elementary step Ru(CH2CHCH2)* + * → Ru(CH2CHCH)* + H* on Ru(0001) by harmonic transition-state theory on RPBE//rev-vdW-DF2 -> log10(k1/s⁻¹), forward step, T = 200 °C 4.5, log10(k1/s⁻¹), forward step, T = 300 °C 5.8, log10(k1/s⁻¹), forward step, T = 400 °C 6.7, log10 kb (s⁻¹ per site, unit coverages) at 300 °C 7.7
*N2H4 → *NH2NH + *H on Mo(110) predosed with oxygen to 10.7 atoms nm⁻², periodic surface cell of 1.12 square nanometres by harmonic transition-state theory on rev-vdW-DF2 (remark: this method missed its lab check on clean surfaces' barriers; the layer has a lower arrangement that the search missed; the barrier may be too high, as the path starts above the reactants' lowest state) -> log10(k1/s⁻¹), forward step, T = 200 °C 3.4, log10(k1/s⁻¹), forward step, T = 300 °C 5.0, log10(k1/s⁻¹), forward step, T = 400 °C 6.1
decomposition of surface-bound N2H4 to 2 surface-bound NH2 fragments on the Ir(111) facet by harmonic transition-state theory on rev-vdW-DF2 (remark: this method missed its lab check on barriers) -> log10(k1/s⁻¹), forward step, T = 200 °C 11.1, log10(k1/s⁻¹), forward step, T = 300 °C 11.4, log10(k1/s⁻¹), forward step, T = 400 °C 11.6, log10 kb (s⁻¹ per site, unit coverages) at 300 °C 1.1, log10 of the reaction probability per gas-surface collision at 300 °C 0.0